Computed values

compound; space group; system; theory; remark; result
PtCu; -; (11-20)-oriented film, roughly 10 Å in thickness, a {110} face of the cubic parent, outermost copper substituted with nickel; r2SCAN; -; "D(E) averaged from about 0.2 eV below to about 0.2 eV above E_F 0.653 states/eV per atom; spin polarization near the Fermi level -43.96 %; highest spin moment of any atom 1.094 μB"
monoclinic ordered Al0.25Ga0.75As; No. 8; (010) slab, slab thickness = 9.9 Å; PBEsol; doubtful: it includes the strain energy of another functional's geometry; surface energy γ 0.67 J/m^2
monoclinic In6Ga6P9Sb2As; No. 6; -; HSEsol; -; computed VBM–CBM gap 0.83 eV
2H-GeC; -; (10-10) slab, H-terminated 11.3 Å slab; PBE; -; "distance between the slab's top and bottom atomic planes, not counting H 9.341 Å; closest contact distance among atoms other than hydrogen 1.978 Å"